A Ca atom occupying an Al lattice site paired with an O atom occupying a N lattice site in wurtzite aluminum nitride in P6_3mc (charge +1, spin 1/2, about C1 symmetry, nucleus: Ca with 4 N at 2.16 to 2.86 Å and 1 O at 2.20 Å, part of the defect, 2.22 Å from the atom with the most spin) was studied in HSE06 (remark: the isotropic part lacks core polarization), where its smallest principal ⁴³Ca hyperfine interaction constant by absolute value equals -17.2 MHz, its intermediate-magnitude principal value of the ⁴³Ca hyperfine tensor equals -17.3 MHz and its principal ⁴³Ca hyperfine coupling largest in magnitude equals -39.0 MHz. A Ca atom occupying a Zr lattice site in monoclinic zirconium oxide (charge -1, spin 1/2, about C1 symmetry, nucleus: Ca with 7 O at 2.21 to 2.42 Å, part of the defect, 2.28 Å from the atom with the most spin) was studied in HSE06 (remark: this charge is never the stable one; the isotropic part lacks core polarization), where its smallest principal ⁴³Ca hyperfine interaction constant by absolute value equals 2.46 MHz, its intermediate-magnitude principal value of the ⁴³Ca hyperfine tensor equals 2.74 MHz and its principal ⁴³Ca hyperfine coupling largest in magnitude equals 2.88 MHz.